DFT results

formula	symmetry	system	theory	r²SCAN adsorption energy of O [eV]
Sc2TcAg	P4/mmm	(001) surface plane	r2SCAN meta-GGA	-2.93